Computed values

1. Al2B2PN3 (Pm): PBE+D3(BJ) (remark: doubtful: it includes the strain energy of another functional's geometry) ΔE_mix vs. Pmc21 AlBN2 and Pmc21 AlBP2 372.8 meV atom⁻¹
2. monoclinic Al2B2P3N (Pm): PBE+D3(BJ) (remark: doubtful: it includes the strain energy of another functional's geometry) ΔE_mix vs. Pmc21 AlBN2 and Pmc21 AlBP2 139.3 meV atom⁻¹